Simulation summary

We ran rev-vdW-DF2 on a NH2 adlayer on the Si-terminated PtSi(011) surface (axes b < a < c) (slab area 1.58 × 10⁻¹⁴ cm² per cell) (remark: not checked against measurements) and found that its integral formation energy per adsorbate at 0.6 nm⁻², NH3(g)/H2(g) references is -1.15 eV, its integral formation energy per adsorbate at 2.5 nm⁻², NH3(g)/H2(g) references is -1.16 eV and its integral formation energy per adsorbate at 5.1 nm⁻², NH3(g)/H2(g) references is -1.17 eV.
We ran rev-vdW-DF2 on N(CH3)2 adsorbed on Mo(111) (slab area 1.2 × 10⁻¹⁴ cm² per cell) (remark: a forced packing, past saturation) and found that its adlayer formation energy per adsorbate at 6.7 nm⁻², from CH4(g), NH3(g) and H2(g) is 1.43 eV and its adlayer formation energy per adsorbate at 7.5 nm⁻², from CH4(g), NH3(g) and H2(g) is 1.95 eV.
We ran rev-vdW-DF2 on a layer of F adatoms on the Ni-terminated (100) face of delta-phase Ni2Si (axes b < a < c) (slab area 1.05 × 10⁻¹⁴ cm² per cell) (remark: not checked against measurements) and found that its ΔE_f per adsorbate at 1.0 nm^-2 vs. F2(g), mean is -3.53 eV and its ΔE_f per adsorbate at 3.8 nm^-2 vs. F2(g), mean is -3.49 eV.
When an adlayer of SiF on the Si-terminated (111) surface of C54 TiSi2 (slab area 1.36 × 10⁻¹⁴ cm² per cell) is calculated with RPBE//rev-vdW-DF2 (remark: not checked against measurements; the surface itself rearranges; at best metastable in rev-vdW-DF2), the adlayer formation energy per adsorbate at 13.2 nm⁻², from HF(g), SiH4(g) and H2(g) is -0.52 eV.
We ran RPBE//rev-vdW-DF2 on the OH(ads) layer on ZrSi2(021) (Si-term., c < a < b) (slab area 0.92 × 10⁻¹⁴ cm² per cell) (remark: not checked against measurements) and found that its integral formation energy per adsorbate at 1.1 nm⁻², H2O(g)/H2(g) references is -1.03 eV and its integral formation energy per adsorbate at 4.4 nm⁻², H2O(g)/H2(g) references is -0.82 eV.
We ran RPBE//rev-vdW-DF2 on BH adsorbed on Rh(211) (slab area 1.07 × 10⁻¹⁴ cm² per cell) (remark: lies above a mixture of thinner and denser layers in rev-vdW-DF2) and found that its integral formation energy per adsorbate at 15.0 nm⁻², BH3(g)/H2(g) references is -1.50 eV.
When I adlayer on the mixed Si/Ti-terminated Ti5Si3(0001) surface (slab area 1.44 × 10⁻¹⁴ cm² per cell) is calculated with rev-vdW-DF2 (remark: not checked against measurements; the program warned about an electronic state), the ΔE_f per adsorbate at 0.7 nm^-2 vs. I2(g), mean is -2.96 eV, the ΔE_f per adsorbate at 1.4 nm^-2 vs. I2(g), mean is -2.97 eV, the ΔE_f per adsorbate at 3.5 nm^-2 vs. I2(g), mean is -2.27 eV, the ΔE_f per adsorbate at 5.6 nm^-2 vs. I2(g), mean is -1.82 eV and the ΔE_f per adsorbate at 6.9 nm^-2 vs. I2(g), mean is -1.59 eV.
When BH adsorbed on Co(0001) (slab area 0.85 × 10⁻¹⁴ cm² per cell) is calculated with optB88-vdW//rev-vdW-DF2 (remark: not checked against measurements; lies above a mixture of thinner and denser layers in rev-vdW-DF2), the integral formation energy per adsorbate at 9.4 nm⁻², BH3(g)/H2(g) references is -1.34 eV and the integral formation energy per adsorbate at 16.5 nm⁻², BH3(g)/H2(g) references is -1.30 eV.
When an adlayer of atomic F on Al-terminated Al3Ti(110) (1.4 nm² cell) is calculated with optB88-vdW//rev-vdW-DF2 (remark: not checked against measurements; the surface itself rearranges), the ΔE_f per adsorbate at 12.9 nm^-2 vs. F2(g), mean is -4.55 eV and the ΔE_f per adsorbate at 17.1 nm^-2 vs. F2(g), mean is -4.50 eV.
When NH adsorbed on Al/Ni-terminated NiAl(110) (slab area 0.94 × 10⁻¹⁴ cm² per cell) is calculated with optB88-vdW//rev-vdW-DF2 (remark: not checked against measurements; the surface itself rearranges; at best metastable in rev-vdW-DF2), the integral formation energy per adsorbate at 13.8 nm⁻², NH3(g)/H2(g) references is -0.02 eV.
We ran rev-vdW-DF2 on an adlayer of IrCp on Si-terminated IrSi(011) (axes b < a < c) (slab area 1.57 × 10⁻¹⁴ cm² per cell) (remark: not checked against measurements) and found that its average formation energy per adsorbate with respect to solid Ir, CH4 gas and H2 gas, 4.4 adsorbates/nm² is 5.67 eV.
When hydrogen adatom layer on the silicon-terminated Mo5Si3(110) surface (slab area 1.01 × 10⁻¹⁴ cm² per cell) is calculated with optB88-vdW//rev-vdW-DF2 (remark: not checked against measurements), the ΔE_f per adsorbate at 1.0 nm^-2 vs. H2(g), mean is -0.52 eV, the ΔE_f per adsorbate at 4.0 nm^-2 vs. H2(g), mean is -0.42 eV, the ΔE_f per adsorbate at 6.0 nm^-2 vs. H2(g), mean is -0.34 eV, the ΔE_f per adsorbate at 8.0 nm^-2 vs. H2(g), mean is -0.29 eV, the ΔE_f per adsorbate at 9.9 nm^-2 vs. H2(g), mean is -0.24 eV and the ΔE_f per adsorbate at 11.9 nm^-2 vs. H2(g), mean is -0.20 eV.
We ran RPBE//rev-vdW-DF2 on an adlayer of NH2 on Hf/N-terminated HfN(100) (1.03 nm² cell) (remark: not checked against measurements; lies above a mixture of thinner and denser layers in rev-vdW-DF2; the program warned about an electronic state) and found that its integral formation energy per adsorbate at 3.9 nm⁻², NH3(g)/H2(g) references is -0.78 eV and its integral formation energy per adsorbate at 5.8 nm⁻², NH3(g)/H2(g) references is -0.79 eV.
When an adlayer of TaCp on N-terminated ε-TaN(10-11) (slab area 1.96 × 10⁻¹⁴ cm² per cell) is calculated with rev-vdW-DF2 (remark: not checked against measurements), the average formation energy per adsorbate with respect to solid Ta, CH4 gas and H2 gas, 0.5 adsorbates/nm² is 3.91 eV, the average formation energy per adsorbate with respect to solid Ta, CH4 gas and H2 gas, 1.0 adsorbates/nm² is 3.88 eV, the average formation energy per adsorbate with respect to solid Ta, CH4 gas and H2 gas, 1.5 adsorbates/nm² is 3.92 eV, the average formation energy per adsorbate with respect to solid Ta, CH4 gas and H2 gas, 2.0 adsorbates/nm² is 3.88 eV, the average formation energy per adsorbate with respect to solid Ta, CH4 gas and H2 gas, 2.6 adsorbates/nm² is 3.93 eV and the average formation energy per adsorbate with respect to solid Ta, CH4 gas and H2 gas, 3.1 adsorbates/nm² is 3.94 eV.
We ran optB88-vdW//rev-vdW-DF2 on CH3CH(CH2)CH3 adsorbed on Al/Ir-terminated IrAl(110) (slab area 1.02 × 10⁻¹⁴ cm² per cell) (remark: not checked against measurements; the surface itself rearranges; a forced packing, past saturation) and found that its integral formation energy per adsorbate at 6.8 nm⁻², CH4(g)/H2(g) references is 3.46 eV.
When an adlayer of Cp on Al/Rh-terminated RhAl(110) (1.77 nm² cell) is calculated with RPBE//rev-vdW-DF2 (remark: not checked against measurements), the integral formation energy per adsorbate at 4.0 nm⁻², CH4(g)/H2(g) references is 7.15 eV.
When carbon adatom layer on the silicon-terminated (112) surface of the tetragonal polymorph of MoSi2 (slab area 1.24 × 10⁻¹⁴ cm² per cell) is calculated with RPBE//rev-vdW-DF2 (remark: not checked against measurements; the surface itself rearranges; may be far too high, as forms that rebuild the surface were set aside), the integral formation energy per adsorbate at 7.3 nm⁻², CH4(g)/H2(g) references is 2.67 eV and the integral formation energy per adsorbate at 8.9 nm⁻², CH4(g)/H2(g) references is 2.72 eV.
We ran optB88-vdW//rev-vdW-DF2 on an adlayer of atomic Cl on W(110) (1.14 nm² cell) and found that its ΔE_f per adsorbate at 12.3 nm^-2 vs. Cl2(g), mean is -2.08 eV and its ΔE_f per adsorbate at 14.1 nm^-2 vs. Cl2(g), mean is -1.65 eV.
When an adlayer of dmap on Al-terminated θ-CuAl2(001) (1.83 nm² cell, dmap: 1-dimethylamino-2-propoxide) is calculated with r²SCAN+rVV10//rev-vdW-DF2 (remark: not checked against measurements; the surface itself rearranges; may be far too high, as forms that rebuild the surface were set aside), the ⟨ΔE_f⟩ per adsorbate at 4.4 nm⁻² vs. CH4(g), H2O(g), NH3(g), H2(g) is 3.66 eV.
We ran r²SCAN+rVV10//rev-vdW-DF2 on an adlayer of atomic I on Co/Si-terminated CoSi2(110) (1.21 nm² cell) (remark: not checked against measurements) and found that its ΔE_f per adsorbate at 0.8 nm^-2 vs. I2(g), mean is -1.75 eV, its ΔE_f per adsorbate at 1.6 nm^-2 vs. I2(g), mean is -1.72 eV, its ΔE_f per adsorbate at 2.5 nm^-2 vs. I2(g), mean is -1.75 eV, its ΔE_f per adsorbate at 3.3 nm^-2 vs. I2(g), mean is -1.74 eV, its ΔE_f per adsorbate at 4.1 nm^-2 vs. I2(g), mean is -1.74 eV and its ΔE_f per adsorbate at 4.9 nm^-2 vs. I2(g), mean is -1.72 eV.
We ran r²SCAN+rVV10//rev-vdW-DF2 on an adlayer of Cp on Cu(111) (1.41 nm² cell) (remark: not checked against measurements) and found that its integral formation energy per adsorbate at 0.7 nm⁻², CH4(g)/H2(g) references is 5.56 eV, its integral formation energy per adsorbate at 1.4 nm⁻², CH4(g)/H2(g) references is 5.61 eV, its integral formation energy per adsorbate at 2.1 nm⁻², CH4(g)/H2(g) references is 5.68 eV, its integral formation energy per adsorbate at 2.8 nm⁻², CH4(g)/H2(g) references is 5.74 eV, its integral formation energy per adsorbate at 3.5 nm⁻², CH4(g)/H2(g) references is 6.10 eV and its integral formation energy per adsorbate at 4.3 nm⁻², CH4(g)/H2(g) references is 6.43 eV.
We ran RPBE//rev-vdW-DF2 on an adlayer of N(CH3)2 on Mo/N-terminated β-Mo2N(001) (1.08 nm² cell) (remark: not checked against measurements; at best metastable in rev-vdW-DF2; a forced packing, past saturation) and found that its adlayer formation energy per adsorbate at 7.4 nm⁻², from CH4(g), NH3(g) and H2(g) is 4.02 eV.
We ran r²SCAN+rVV10//rev-vdW-DF2 on an adlayer of atomic P on Ru(0001) (1.02 nm² cell) and found that its integral formation energy per adsorbate at 13.8 nm⁻², PH3(g)/H2(g) references is -1.49 eV and its integral formation energy per adsorbate at 15.7 nm⁻², PH3(g)/H2(g) references is -1.25 eV.
When the CN adlayer on the Si-terminated TaSi2(10-12) surface (slab area 1.53 × 10⁻¹⁴ cm² per cell) is calculated with optB88-vdW//rev-vdW-DF2 (remark: not checked against measurements), the adlayer formation energy per adsorbate at 0.7 nm⁻², from CH4(g), NH3(g) and H2(g) is 1.86 eV, the adlayer formation energy per adsorbate at 2.6 nm⁻², from CH4(g), NH3(g) and H2(g) is 1.81 eV, the adlayer formation energy per adsorbate at 3.9 nm⁻², from CH4(g), NH3(g) and H2(g) is 1.88 eV and the adlayer formation energy per adsorbate at 6.5 nm⁻², from CH4(g), NH3(g) and H2(g) is 2.13 eV.